DFT results

Within PBEsol on HSE06 geometries, a Si dangling bond (backed by two Ge and one O) with added Br (charge 0; 0.6 Å into the amorphous SiO2 from the Si0.75Ge0.25/SiO2 interface at the channel's lower face; nearest its centre are Br at 1.1 Å, Si at 1.1 Å and O at 2.2 Å) in a stack of HfO2/SiO2 on Si0.75Ge0.25(001) strained to Si (remark: atoms' shifts narrowly missed their lab check; one small model of the interface; the alloy is an ordered stand-in) is found to have an initial-state Ge 2p binding-energy shift caused by the defect (one atom 4.4 Å from the defect's centre) of 0.03 eV, an initial-state Si 2p binding-energy shift caused by the defect (one atom 4.5 Å from the defect's centre) of 0.04 eV, an initial-state O 1s binding-energy shift caused by the defect (one atom 4.6 Å from the defect's centre) of -0.02 eV, an initial-state Si 2p binding-energy shift caused by the defect (mean over 2 atoms 4.7 Å from the defect's centre) of 0.04 eV and an initial-state O 1s binding-energy shift caused by the defect (one atom 4.9 Å from the defect's centre) of -0.04 eV. Within PBEsol on HSE06 geometries, interstitial H (charge -1; 1.0 Å into the amorphous GeO2 from the interface; nearest its centre are H at 0.0 Å, O at 1.0 Å and Ge at 2.0 Å) in a stack of GeO2/Ge(001) (remark: atoms' shifts narrowly missed their lab check; one small model of the interface; includes a wider rearrangement of the stack; atoms move off their sites; the H stays a proton, with its electrons on the stack's own atoms) is found to have an initial-state Ge 2p binding-energy shift caused by the defect (one atom 3.6 Å from the defect's centre) of -0.12 eV, an initial-state Ge 2p binding-energy shift caused by the defect (one atom 3.7 Å from the defect's centre) of -0.13 eV, an initial-state O 1s binding-energy shift caused by the defect (one atom 4.0 Å from the defect's centre) of -0.15 eV and an initial-state Ge 2p binding-energy shift caused by the defect (one atom 4.0 Å from the defect's centre) of -0.07 eV.